DFT results

With TASK, we obtain for a vacant Al site close to the coherent, pseudomorphic Al0.5Ga0.5N/GaN(0001) interface (GaN (000-1) N-face against Al0.5Ga0.5N, interface 2, 6.0 Å into Al0.5Ga0.5N, site bonded to 4 N) (remark: one site in one model; the same calculation in HSE06 missed its lab check) a U_eff = E(q+1) + E(q−1) − 2E(q) at q = -1 of 0.47 eV and a U_eff = E(q+1) + E(q−1) − 2E(q) at q = -2 of 0.28 eV. Calculations on a parallel GaSe bilayer along the AbbA BccB → AbbA CaaC sliding path (-2% in-plane biaxial strain, sites labeled bottom to top, uppercase for anions and lowercase for cations) with r2SCAN+rVV10 (remark: this method missed its lab check) yield a domain wall width w_shear (FK model) of 4.79 nm. With r2SCAN+rVV10, we obtain for the reaction O-H* + NiCp2 → O-Ni(C5H5)* + CpH (first ligand exchange) on OH-terminated α-Al2O3(0001) with a bridging-OH coverage of 15.3 per nm² (1.37 nm² surface cell) (remark: this method missed its lab check on barriers) an Ea (relative to the adsorbed state) of 1.97 eV, a transition-state energy relative to the separated reactants of 1.22 eV, a reverse reaction barrier measured from an intermediate of 1.19 eV and a max(Ej − Ei) over all states i and later states j of the reaction path, including the desorbed state of 1.97 eV. Calculations on a defect pair of a substitutional aluminum impurity at the tin site and a substitutional gallium impurity at the tin site in rutile tin dioxide [#136] (charge -1, spin 1/2, about Cs symmetry, nucleus: Sn with 6 O at 2.04 to 2.19 Å, 2.19 Å from the atom with the most spin) with HSE06 (remark: the isotropic part lacks core polarization) yield a tin-119 hyperfine tensor eigenvalue with the smallest absolute value of 135 MHz, a principal ¹¹⁹Sn hyperfine coupling constant of intermediate magnitude of 139 MHz and a tin-119 hyperfine tensor eigenvalue with the largest absolute value of 161 MHz.